Computed values

Crystal & Case & Theory & Remark & log10[k(400 °C)/s⁻¹] for the adsorbed precursor state reacting \\
\hline
amorphous Al2O3 with 7.2 OH/nm² & reaction O-H* + MoF6 → O-MoF5* + HF at a full inhibitor layer of ethanol (bound by EtOH + OH* → C2H5O* + H2O; 5.4 per nm²), less one molecule per cell,, in-plane cell area 1.11 nm², pressure of the gas 10 Pa & transition-state theory on rev-vdW-DF2//r²SCAN+rVV10 & not checked against measurements; one patch of a glass that a learned potential made; the slab has a lower form; with estimated vibrations & 3.4 \\